Simulation summary

Crystal, Symmetry, Case, Functional, Result
cubic Ti3Sb, -, (001) plane strained biaxially by -0.8%, DFT-PBEsol, "density of states N(E) averaged over approximately E_F ± 0.2 eV 1.632 states/eV per atom; E(ε) − E(0) 2.374 meV atom⁻¹; average in-plane normal stress (+ tensile, − compressive) -2.093 GPa"
ReTe2Cl12, P-1, -2.4% [001] uniaxial strain, rev-vdW-DF2, largest on-site spin moment 2.187 μB; E(ε) − E(0) 1.515 meV atom⁻¹; uniaxial stress (tension positive) -0.618 GPa